formula & space group & case & method & remark & result \\
\hline
cubic ordered AlSb$_{0.125}$As$_{0.875}$ & F-43m & Al-site Rh (Rh$_{Al}$), ordered alloy, 16e site, 3 As + 1 Sb neighbours at a mean 2.49 Å & DD-RSH-CAM & - & lowest stable charge -1 e \\
polar orthorhombic HfO$_{2}$ & Pca2$_{1}$ & Hf-site In (In$_{Hf}$), charge 0, spin 1/2, about C1 symmetry, nucleus: Hf with 7 O at 2.04 to 2.22 Å, 2.04 Å from the atom with the most spin & DD-PBE0 on HSE06 geometries & a lower, rearranged state exists; the electron may be partly the host's own; the isotropic part lacks core polarization & isotropic ¹⁷⁷Hf hyperfine coupling a -23.8 MHz; axial ¹⁷⁷Hf hyperfine coupling b (A∥ = a + 2b) 0.65 MHz \\
CH$_{3}$NCCH adsorbed on θ-CuAl$_{2}$(101) (Al/Cu-terminated) & - & - & r2SCAN+rVV10//rev-vdW-DF2 & the same calculation in rev-vdW-DF2 missed its lab check & formation energy (against CH4(g), NH3(g) and H2(g)) 4.06 eV \\
wurtzite AlN & - & Si–S complex (Si$_{Al}$–S$_{N}$), lowest-energy configuration for each charge state & HSE06 hybrid DFT & not checked against measurements & change in formation energy at a hydrostatic volume change of -1.5% (charge 0) 265 meV; change in formation energy at a hydrostatic volume change of +1.5% (charge 0) -260 meV; change in formation energy at -2% biaxial strain in the (001) plane (charge 0) 398 meV; change in formation energy at +2% biaxial strain in the (001) plane (charge 0) -428 meV; change in formation energy at -1% strain under uniaxial stress along [100] in the most favourable orientation (charge 0) 32 meV; change in formation energy at +1% strain under uniaxial stress along [100] in the most favourable orientation (charge 0) -95 meV \\